Simulation summary

PET-OMat-S (machine-learned potential) gives orthorhombic Al<sub>2</sub>Co<sub>3</sub>RhNi<sub>2</sub> (space group Fmmm, #69) (remark: doubtful: the cell and its end members may not have kept one structure) an energy of mixing from AlCo2Ni and AlRh2Ni in the P4/mmm structure of 32.46 meV/atom.